monoclinic CrTiVSe₄ (Cm) (at a temperature of 300 K) was studied in r²SCAN, where its frequency below which heat is carried (50%) equals 62 cm-1 and its frequency below which heat is carried (90%) equals 131 cm-1. rhombohedral Zn₃Ga₂Se₆ (R3) (at a temperature of 300 K) was studied in r²SCAN, where its frequency below which heat is carried (50%) equals 33 cm-1 and its frequency below which heat is carried (90%) equals 59 cm-1. KNaNbOF5 (Pna21) (at 300 K) was studied in r²SCAN, where its frequency below which heat is carried (50%) equals 36 cm-1 and its frequency below which heat is carried (90%) equals 111 cm-1. cubic TiAuIn (F4̄3m) (at a temperature of 600 K) was studied in r²SCAN, where its frequency below which heat is carried (50%) equals 40 cm-1 and its frequency below which heat is carried (90%) equals 94 cm-1. Within r2SCAN+U, rhombohedral Ni₂MnTi₃(PO₄)₆ (R3) (at a temperature of 600 K) is found to have a frequency below which heat is carried (50%) of 57 cm-1 and a frequency below which heat is carried (90%) of 202 cm-1. Within r²SCAN, monoclinic Gd₂TiO₅ (P2₁/c) (at a temperature of 300 K) is found to have a frequency below which heat is carried (50%) of 41 cm-1 and a frequency below which heat is carried (90%) of 147 cm-1. Ba2SeF2 (I4/mmm) (at 300 K) was studied in r2SCAN+rVV10, where its frequency below which heat is carried (50%) equals 57 cm-1 and its frequency below which heat is carried (90%) equals 224 cm-1. stannite-type Cu₂HgSnS₄ (at a temperature of 300 K) was studied in r²SCAN, where its frequency below which heat is carried (50%) equals 30 cm-1 and its frequency below which heat is carried (90%) equals 97 cm-1.